We ran MACE-MPA-0 (machine-learned potential) on the (10-10) surface of MgScNi in P-62m (18.2 Å film) and found that its specific surface energy is 1.1 J/m^2.
When tetragonal Rh4CuZnGa2 in P4/mmm, tetragonal is calculated with DFT-r2SCAN, the lattice parameter a is 4.213 Å and the c lattice constant is 5.950 Å.
When the tetragonal HfCu2 (110) surface in I4/mmm, tetragonal (6.9 Å thick film) is calculated with v2-sregTM, the WF is 4.2 eV.
When the trigonal TlGeSbBr6 (11-20) surface in P312, trigonal (7.1 Å thick film) is calculated with DFT-HSE06, the specific surface energy is 0.0 J/m^2.
We ran HSE12s on the (101) surface of Sc3Au2Cu in P4/mmm (12.6 Å film) and found that its electronic DOS in a window of about ±0.2 eV centered on the Fermi energy is 0.462 states/eV per atom.
When neutral Y on the Zn site (Y_Zn) in tetragonal Y2Co2Zn in P4/mbm, tetragonal (30-site supercell) is calculated with DFT-PBEsol, the electronic DOS in a window of about ±0.4 eV centered on the Fermi energy is 0.927 states/eV per atom.
We ran r²SCAN+SOC on a Bi-on-P substitution (Bi_P) in hexagonal Zr5Sn3P in P63/mcm, hexagonal (substituted fraction x = 1/4) and found that its electronic DOS in a window of about ±0.4 eV centered on the Fermi energy is 0.482 states/eV per atom.
We ran DFT-PBEsol on MnFeCoPd8 in Cm (remark: doubtful) and found that its electronic DOS in a window of about ±0.4 eV centered on the Fermi energy is 0.957 states/eV per atom, its DOS spin polarization near E_F is -22.97 %, its maximum local spin moment is 3.724 μB and its excess enthalpy over a mechanical mixture of C2/m Fe2CoPd8 and C2/m Mn2CoPd8 is -0.178 meV per atom.